{"compound": "hydroxylated wurtzite ZnO(0001), with 5.6 bridging OH per nm²", "system": "surface Zn atom (bonded to 5 O; 1.0 Å below the adsorbate-free surface's top heavy atom; one of 2 alike) beside the adsorbed product of the step OH* + aniline → NHPh* + H2O, coverage 0.92 per nm²", "method": "r²SCAN ΔSCF on r²SCAN+rVV10 geometries", "remark": "the slab has an unscreened polarization field; the product may have lower forms", "Zn 2p3/2 final-state shift vs. the substrate line [eV]": 0.53}